DFT results

Within PBEsol ΔSCF on r2SCAN+rVV10 geometries, a C atom (in C2H6In; bonded to 3 H and In; one of 2 alike) of reacted InMe3 (split into C2H6In (on F) and CH3 (on Hf)) on fluorinated monoclinic HfO2(-111) with a surface F density of 18.3 × 10¹⁴ cm⁻² (0.76 nm⁻² coverage) (remark: its lab check passed, but had no case like this; the surface is metastable, as it has a lower form; other products may be lower) is found to have a C 1s BE (vs. E_vac of the adsorbate-free surface, one-point calibration to experiment) of 290.50 eV.
boron incorporated substitutionally at one site in the highest atomic plane of the stepped rhodium (211) surface (B displaced from the lattice site after relaxation) was studied in r2SCAN+rVV10 on rescaled rev-vdW-DF2 geometries (remark: the same calculation in rev-vdW-DF2 missed its lab check on pure metals; the slab may have a lower magnetic state), where its energy change on replacing one rhodium atom with boron drawn from gaseous BH3 less 3/2 H2, the removed atom going to solid rhodium equals -1.73 eV and its E_seg (vs. equivalent site 4.5 Å deep, negative when this site is preferred) equals -1.89 eV.
The (O_C + B_C) complex in 4H-silicon carbide (minimum-energy configuration at every charge state) was studied in r2SCAN (remark: not checked against measurements), where its relaxation volume of the defect with charge +1, electron chemical potential at the VBM equals 4.0 Å3, its relaxation volume at charge +1, Fermi level at the bottom of the conduction band equals 4.3 Å3, its slope of defect formation energy vs. (001) biaxial tensile strain, charge state +1, Fermi level at VBM equals -107 meV/%, its strain derivative of the defect formation energy for uniaxial stress along [100] (tensile strain positive), charge state +1, EF at the VBM, minimum over defect orientations equals -46 meV/% and its upper limit over orientations of the formation energy vs. tensile strain slope, uniaxial stress along [100], charge +1, Fermi energy at the valence band edge equals -35 meV/%.
Within HSE06 on r2SCAN+rVV10 geometries, polar orthorhombic (Pca21) Hf0.5Zr0.5O2 with Ga on 3.12% of the cation sites and F on 1.56% of the anion sites (stress-free, one quasi-random Zr16Hf15GaO63F cell, uniform polarization reversal with oxygen crossing the cation planes, through Pbcm) (remark: not checked against measurements) is found to have a ferroelectric switching barrier of 171.1 meV per formula unit.